Within r2SCAN+rVV10, a surface O atom (bonded to 3 Hf, and to V of the adsorbate; 1.3 Å below the adsorbate-free surface's top heavy atom) beside the adsorbed product of the step O-H* + VOCl3 → O-VOCl2* + HCl on hydroxylated monoclinic HfO$_2$($\bar{1}$11) surface (2.3 terminal OH/nm², 2.3 bridging OH/nm²) (adsorption density 0.76 nm⁻²) (remark: the product may have lower forms) is found to have a minimum bond distance r$_{min}$(O–Hf) of 2.19 angstrom, a maximum O–Hf bond length of 2.30 angstrom and an O(surface)-V(adsorbate) bond distance of 1.99 angstrom.